Task: estimate the r²SCAN result for B8 MgTe.
Answer: lowest optical phonon at the zone centre (negative if imaginary) 93.31 cm⁻¹, mean lattice thermal conductivity at 300 K 2.618 W/(m K), lattice thermal conductivity across the c axis at 300 K 2.251 W/(m K), lattice thermal conductivity along the c axis at 300 K 3.354 W/(m K) and mean lattice thermal conductivity at 300 K with a single isotope of each element 2.652 W/(m K)